DFT results

Hf3S3Se2Te (space group R3, no. 146), 2D sheet, 2 layers thick; HSEsol (remark: doubtful); E_vac − E_CBM: 4.9 eV